## NaAlSi (P4/nmm), neutral Na vacancy, 24-atom cell
r2SCAN results
mean outward shift of the defect site's first shell of neighbours: -0.046 Å
largest shift of a host atom: 0.112 Å